r²SCAN with semicore states gives an O atom (bonded to 2 In, 1 Ga and 1 Zn at 1.89 to 2.20 Å) in glassy InGaZnO$_4$ (defect-free, quenched sample 4) (remark: such values missed their lab check; a learned potential made the glass) a quadrupole coupling C_Q of ¹⁷O of 2.27 MHz.